We ran DFT-r2SCAN on a neutral As vacancy (site 1 of 4) in In6AlAs4Sb3 in R3m (42-atom cell) and found that its average outward breathing displacement of the defect's nearest neighbours is -0.378 Å and its maximum atomic displacement in the host lattice is 1.076 Å.
When a neutral vacant O site in PbO in I4/m (supercell of 24 atoms) is calculated with r2SCAN+rVV10, the average outward breathing displacement of the defect's nearest neighbours is -0.188 Å and the maximum atomic displacement in the host lattice is 0.241 Å.
When a neutral Co-on-Se antisite in CoPSe in P213 (48-atom cell) is calculated with DFT-r2SCAN, the average outward breathing displacement of the defect's nearest neighbours is -0.028 Å and the maximum atomic displacement in the host lattice is 0.316 Å.
When a neutral vacant Sc site in ScGaN₂ in R3̄m (supercell of 28 atoms) is calculated with DFT-r2SCAN, the average outward breathing displacement of the defect's nearest neighbours is 0.103 Å and the maximum atomic displacement in the host lattice is 0.108 Å.
When a neutral vacant Pd site in PdGaO₂ in P6₃/mmc (supercell of 32 atoms) is calculated with DFT-r2SCAN, the average outward breathing displacement of the defect's nearest neighbours is 0.033 Å and the maximum atomic displacement in the host lattice is 0.047 Å.
When a neutral vacant Mg site in Na₂MgZrSe₄ in P2/m (supercell of 32 atoms) is calculated with DFT-r2SCAN, the average outward breathing displacement of the defect's nearest neighbours is 0.061 Å and the maximum atomic displacement in the host lattice is 0.093 Å.
When a neutral vacant O site (site 2 of 2) in Pb₂HfRuO₆ in I4/m (supercell of 30 atoms) is calculated with DFT-r2SCAN, the average outward breathing displacement of the defect's nearest neighbours is 0.007 Å and the maximum atomic displacement in the host lattice is 0.681 Å.
We ran DFT-r2SCAN on a neutral vacant Pt site in TiCoPtAl in I4̄m2 (supercell of 32 atoms) and found that its average outward breathing displacement of the defect's nearest neighbours is -0.061 Å and its maximum atomic displacement in the host lattice is 0.228 Å.
We ran DFT-r2SCAN on a neutral Ta vacancy (next to 12 Mn and 4 Ta) in TaMn3 in P3m1 (36-atom cell) (remark: not the ground state; doubtful) and found that its average outward breathing displacement of the defect's nearest neighbours is -0.006 Å and its maximum atomic displacement in the host lattice is 0.067 Å.
We ran DFT-r2SCAN on a neutral vacant Na site (10-fold site) in Na₄CdAs₂ in R3̄m (supercell of 28 atoms) and found that its average outward breathing displacement of the defect's nearest neighbours is -0.114 Å and its maximum atomic displacement in the host lattice is 0.422 Å.
When a neutral Se-on-W antisite in WVS3Se in Imm2 (24-atom cell) is calculated with r2SCAN+D3(BJ), the average outward breathing displacement of the defect's nearest neighbours is 0.082 Å and the maximum atomic displacement in the host lattice is 0.126 Å.
We ran DFT-PBEsol on neutral antisite Pt on the La sublattice (next to 1 La, 12 Pt and 3 Zn) in La₃Pt₈Zn in Cm (supercell of 36 atoms) and found that its average outward breathing displacement of the defect's nearest neighbours is -0.179 Å and its maximum atomic displacement in the host lattice is 0.895 Å.
When neutral antisite Fe on the Pd sublattice in Fe₂PtPdNi₄ in P4/mmm (supercell of 32 atoms) is calculated with DFT-r2SCAN, the average outward breathing displacement of the defect's nearest neighbours is -0.035 Å and the maximum atomic displacement in the host lattice is 0.038 Å.
We ran DFT-r2SCAN on neutral antisite Mg on the Pd sublattice in Mg₄PdAg₂ in R3̄m (supercell of 28 atoms) and found that its average outward breathing displacement of the defect's nearest neighbours is 0.049 Å and its maximum atomic displacement in the host lattice is 0.130 Å.
We ran DFT-HSE06 on a neutral Hg-on-Mg antisite (site 2 of 2) in Mg2Cd3HgS6 in Cm (36-atom cell) and found that its average outward breathing displacement of the defect's nearest neighbours is 0.091 Å and its maximum atomic displacement in the host lattice is 0.109 Å.
We ran DFT-r2SCAN on a neutral Pb vacancy (site 6 of 7) in Pb7S3SeTe3 in Cm (42-atom cell) and found that its average outward breathing displacement of the defect's nearest neighbours is 0.182 Å and its maximum atomic displacement in the host lattice is 0.206 Å.
When a neutral Co-on-Ga antisite (13-fold site) in Ir2CoGa4 in R-3m (28-atom cell) is calculated with DFT-r2SCAN, the average outward breathing displacement of the defect's nearest neighbours is -0.014 Å and the maximum atomic displacement in the host lattice is 0.035 Å.
We ran DFT-r2SCAN on a neutral vacant S site in Y₆As₃TeS₂ in C2/m (supercell of 36 atoms) and found that its average outward breathing displacement of the defect's nearest neighbours is 0.058 Å and its maximum atomic displacement in the host lattice is 0.082 Å.
When a neutral Rh vacancy (next to 2 Pd, 8 Rh and 2 Ru) in RuRh6Pd in P4/mmm (32-atom cell) is calculated with DFT-r2SCAN, the average outward breathing displacement of the defect's nearest neighbours is -0.029 Å and the maximum atomic displacement in the host lattice is 0.081 Å.
We ran DFT-PBEsol on a neutral vacant Te site (site 5 of 5) in CdHg₅SeTe₅ in P1 (supercell of 24 atoms) and found that its average outward breathing displacement of the defect's nearest neighbours is -0.562 Å and its maximum atomic displacement in the host lattice is 3.668 Å.
When a neutral vacant Si site (site 5 of 5) in Si₅C in P2/m (supercell of 48 atoms) is calculated with DFT-r2SCAN, the average outward breathing displacement of the defect's nearest neighbours is -0.543 Å and the maximum atomic displacement in the host lattice is 2.019 Å.
We ran DFT-r2SCAN on a neutral vacant F site in PdAg₂F₆ in P3̄1m (supercell of 27 atoms) and found that its average outward breathing displacement of the defect's nearest neighbours is -0.056 Å and its maximum atomic displacement in the host lattice is 0.139 Å.
When a neutral Sc vacancy (site 1 of 2) in Sc2BiSbTe6 in Cm (30-atom cell) is calculated with r2SCAN+D3(BJ), the average outward breathing displacement of the defect's nearest neighbours is -0.040 Å and the maximum atomic displacement in the host lattice is 0.105 Å.
We ran DFT-r2SCAN on a neutral Ti vacancy (site 2 of 2) in Ti8AlC4 in I4/m (26-atom cell) and found that its average outward breathing displacement of the defect's nearest neighbours is 0.078 Å and its maximum atomic displacement in the host lattice is 0.095 Å.
We ran DFT-r2SCAN on a neutral In-on-Sb antisite (4-fold site) in Ca2Pd4InSb3 in P-4m2 (30-atom cell) and found that its average outward breathing displacement of the defect's nearest neighbours is 0.037 Å and its maximum atomic displacement in the host lattice is 0.050 Å.
When a neutral vacant Mg site in MgCoB in P4/nmm (supercell of 24 atoms) is calculated with DFT-r2SCAN, the average outward breathing displacement of the defect's nearest neighbours is -0.008 Å and the maximum atomic displacement in the host lattice is 0.148 Å.
When a neutral Si-on-Sn antisite in SnSi3 in Cm (40-atom cell) is calculated with DFT-r2SCAN, the average outward breathing displacement of the defect's nearest neighbours is -0.176 Å and the maximum atomic displacement in the host lattice is 0.181 Å.
When a neutral Ti vacancy in ScTiPd2 in P4/mmm (32-atom cell) is calculated with DFT-r2SCAN, the average outward breathing displacement of the defect's nearest neighbours is 0.154 Å and the maximum atomic displacement in the host lattice is 0.154 Å.
When neutral antisite Ti on the Zr sublattice in Ti₄Zr₂C₅ in R3̄m (supercell of 33 atoms) is calculated with DFT-r2SCAN, the average outward breathing displacement of the defect's nearest neighbours is -0.037 Å and the maximum atomic displacement in the host lattice is 0.079 Å.
We ran DFT-HSE06 on a neutral Te vacancy (next to 2 Hg and 2 Zn) in Hg3Zn3Se4Te2 in Cm (36-atom cell) and found that its average outward breathing displacement of the defect's nearest neighbours is -0.193 Å and its maximum atomic displacement in the host lattice is 0.898 Å.
We ran DFT-r2SCAN on neutral antisite Ga on the In sublattice in InGa₂Al₅N₈ in P3m1 (supercell of 64 atoms) and found that its average outward breathing displacement of the defect's nearest neighbours is -0.144 Å and its maximum atomic displacement in the host lattice is 0.189 Å.
When a neutral Ge-on-Sc antisite (next to 2 As, 1 Ge and 3 Te) in Sc6GeAs2Te3 in P-1 (36-atom cell) is calculated with DFT-r2SCAN, the average outward breathing displacement of the defect's nearest neighbours is 0.019 Å and the maximum atomic displacement in the host lattice is 0.059 Å.